Computed values

| formula | theory | result |
|---|---|---|
| C-doped Ru (20-21) GB (interstitial site 1) | PET-MAD (a learned potential) | segregation energy per defect -0.851 eV; boundary energy 0.255 J/m²; excess volume 0.293 Å |
| (110) twist grain boundary (Σ = 3) of Mo with a solute S atom in place of the tight-site Mo atom | PET-MAD (a learned potential) | segregation energy per defect -0.824 eV; excess volume 0.669 Å |
| C-doped Cu Σ27(115) grain boundary (interstitial site 1 + open substitutional site, 2× cell) | PET-MAD (a learned potential) | segregation energy per defect -0.768 eV; boundary energy 0.0364 J/m²; excess volume 0.798 Å |
| Ru (10-14) GB (form 2) + tight-site vacancy | PET-MAD (a learned potential) | segregation energy per defect -1.67 eV; boundary energy 1.93 J/m²; excess volume 0.287 Å |